Computed values

DFT-LDA gives a Sb substitutional on P (site 2 of 2) in HgP2 (Cm, monoclinic) (1 in 24) (remark: doubtful: it includes the strain energy of another functional's geometry) a substitution energy of 0.54 eV.

GGA-PBEsol gives Hf3RhCo2Al3 (P-62m, hexagonal) a lowest optical phonon at the zone centre (negative if imaginary) of 98.64 cm⁻¹.

r²SCAN predicts that a (11-20) thin film of SrIn2SnO6 (about 11 Å thick (on the ordered crystal's own axes)) has an ionization energy of 6.75 eV.

r²SCAN predicts that the MgZn2F6(10-10) surface (P-31m, trigonal) (4.4 Å film) has a surface energy of 0.88 J/m².

r2SCAN+rVV10 predicts that the neutral Pb vacancy (site 1 of 3) in ordered PbS0.25Se0.75 (Pmm2, orthorhombic) (32-atom cell) has a mean outward shift of the defect site's first shell of neighbours of 0.042 Å and a largest shift of a host atom of 0.126 Å.

HSE12 predicts that KBiTe2 (R-3m, rhombohedral) has a theoretical band gap of 1.79 eV.

r²SCAN gives the RhSn(10-10) surface (P63/mmc, hexagonal) (10.1 Å film) (remark: doubtful) a density of states within about 0.2 eV of the Fermi level of 0.296 states/eV per atom.

r²SCAN gives the (010) surface of Mn2Fe3Pd (C2/m) (3.5 Å film) (remark: doubtful: it includes the strain energy of another functional's geometry) a surface energy of 1.32 J/m².

r²SCAN predicts that PtAuPdCu3 (I4/mmm, tetragonal) has a density of states within about 0.4 eV of the Fermi level of 0.424 states/eV per atom and an energy of mixing from Pt2PdCu3 and Au2PdCu3 in the P4/mmm structure of -10.38 meV/atom.

r2SCAN+rVV10 gives RuPt2NiAl4 (I4/mmm, tetragonal) a density of states within about 0.4 eV of the Fermi level of 0.320 states/eV per atom.

optB88-vdW gives a Bi substitutional on Ti (site 3 of 4) in Ti5Nb3CN7 (Cm, monoclinic) (1 in 10) a density of states within about 0.4 eV of the Fermi level of 0.394 states/eV per atom.

SG4 gives Hf3Ta2S2Se8 (Cm) a density of states within about 0.4 eV of the Fermi level of 0.315 states/eV per atom.